First-principles data

Task: estimate the PBEsol result for BaTaO3 in Pm-3m (plane: (0 0 1), along: 1 0 0).
Answer: ideal shear strength 27.9 GPa and shear strain at the peak stress 35 %